Compound; Symmetry; Case; Functional; Result
Ca2NiAu3Ga4; P-4m2; +3.6% biaxial strain in (100), no Poisson relaxation; HSE06; "D(E) averaged from about 0.2 eV below to about 0.2 eV above E_F 0.380 states/eV per atom; ⟨σ_∥⟩ (tension positive) 5.426 GPa"
ordered Hf0.5Zr0.5; P-6m2; (0001) plane strained biaxially by +1%; r²SCAN; "D(E) averaged from about 0.2 eV below to about 0.2 eV above E_F 0.764 states/eV per atom; Fermi velocity averaged over the Fermi surface 3.804 10⁵ m/s; strain energy 2.667 meV per atom; ⟨σ_∥⟩ (tension positive) 1.967 GPa"
NbRu2Ni; P4/mmm; -; OFR2; "D(E) averaged from about 0.2 eV below to about 0.2 eV above E_F 0.831 states/eV per atom; Fermi velocity averaged over the Fermi surface 4.260 10⁵ m/s"
KNdSe2; R-3m; -; PBEsol; "D(E) averaged from about 0.2 eV below to about 0.2 eV above E_F 1.642 states/eV per atom; Fermi velocity averaged over the Fermi surface 0.635 10⁵ m/s; spin polarization around the Fermi energy 100 %; maximum local spin moment 2.948 Bohr magnetons"
indium nitride; P-6m2; -; WC; "D(E) averaged from about 0.2 eV below to about 0.2 eV above E_F 0.200 states/eV per atom; Fermi velocity averaged over the Fermi surface 3.812 10⁵ m/s"
Fe2CoNi; P4/mmm; -; PBEsol; "D(E) averaged from about 0.2 eV below to about 0.2 eV above E_F 1.187 states/eV per atom; Fermi velocity averaged over the Fermi surface 2.353 10⁵ m/s; spin polarization around the Fermi energy -75.34 %; maximum local spin moment 2.661 Bohr magnetons"
Zr3S4Te2; C2/m; -; r²SCAN; D(E) averaged from about 0.2 eV below to about 0.2 eV above E_F 0.125 states/eV per atom
Y2Ru3Cu; R-3m; (0001) plane strained biaxially by +3.6%; LDA; D(E) averaged from about 0.2 eV below to about 0.2 eV above E_F 1.206 states/eV per atom
1T-niobium disulfide; P-3m1; -; vdW-DF; "D(E) averaged from about 0.2 eV below to about 0.2 eV above E_F 0.635 states/eV per atom; Fermi velocity averaged over the Fermi surface 4.243 10⁵ m/s"
Sc4GaC2Bi; P-6m2; -; BEEF-vdW; D(E) averaged from about 0.2 eV below to about 0.2 eV above E_F 0.370 states/eV per atom
ZrMn4In; F-43m; ferromagnetic alignment; HSE06; "D(E) averaged from about 0.2 eV below to about 0.2 eV above E_F 0.339 states/eV per atom; spin polarization around the Fermi energy 37.54 %; maximum local spin moment 3.480 Bohr magnetons"
Hf4NiGaN2; P-6m2; -; LDA; D(E) averaged from about 0.2 eV below to about 0.2 eV above E_F 0.607 states/eV per atom